Computed values

Compound & Symmetry & Case & Method & Result \\
\hline
PtMo & P-6m2, No. 187 & (0001) biaxial strain, ε = -2% & MEAM (force field) & strain energy 23.50 meV atom⁻¹; average in-plane stress (σxx + σyy)/2 (tensile > 0) -12.15 GPa \\
AlSc3Zn2O8 & R-3m, No. 166 & (0001) biaxial strain, ε = +2% & rigid-ion Morse (force field) & strain energy 8.836 meV atom⁻¹; average in-plane stress (σxx + σyy)/2 (tensile > 0) 6.081 GPa \\
Y2O2Se & P-3m1, No. 164 & +2% uniaxial strain parallel to [0001] & SevenNet-l3i5 (machine-learned potential) & strain energy 2.986 meV atom⁻¹; axial stress under uniaxial loading (tensile positive) 2.705 GPa \\
TiRuO3 & R3c & -1% uniaxial strain along [0001] & GGA-PBEsol & strain energy 0.540 meV atom⁻¹; axial stress under uniaxial loading (tensile positive) -1.622 GPa \\
Zr2SrBaO6 & Imm2, No. 44 & (010) biaxial strain, ε = -1% & GGA-PBEsol & strain energy 3.325 meV atom⁻¹; average in-plane stress (σxx + σyy)/2 (tensile > 0) -3.689 GPa \\
wurtzite AlN & P63mc & +2% uniaxial strain along [11-20] & GGA-PBEsol & strain energy 3.909 meV atom⁻¹; axial stress under uniaxial loading (tensile positive) 5.980 GPa \\
In2SeS & Pm & -3% uniaxial strain along [100] & PBE+D3(BJ) & strain energy 4.544 meV atom⁻¹; axial stress under uniaxial loading (tensile positive) -1.708 GPa \\
cubic Li2S & - & (110) biaxial strain, ε = +3.6% & revPBE+D3(BJ) & strain energy 11.90 meV atom⁻¹; average in-plane stress (σxx + σyy)/2 (tensile > 0) 3.604 GPa \\
ordered Cd0.75Zn0.25Se & P3m1, No. 156 & strained +1.5% in shear between [11-20] and [1-100] & PET-OMAD-S+D3(BJ) (machine-learned potential) & strain energy 0.251 meV atom⁻¹; τ 0.207 GPa \\
InAuMn2 & P4/mmm, No. 123 & (110) biaxial strain, ε = +1% & MACE-MPA-0 (machine-learned potential) & strain energy 1.741 meV atom⁻¹; average in-plane stress (σxx + σyy)/2 (tensile > 0) 1.577 GPa \\
ordered Ta0.4Nb0.6N & P-6m2, No. 187 & (0001) biaxial strain, ε = +0.8% & GGA-PBEsol & strain energy 3.172 meV atom⁻¹; average in-plane stress (σxx + σyy)/2 (tensile > 0) 6.135 GPa \\
antifluorite K2O & Fm-3m, No. 225 & -0.8% uniaxial strain parallel to [111] & GGA-PBEsol & strain energy 0.125 meV atom⁻¹; axial stress under uniaxial loading (tensile positive) -0.201 GPa \\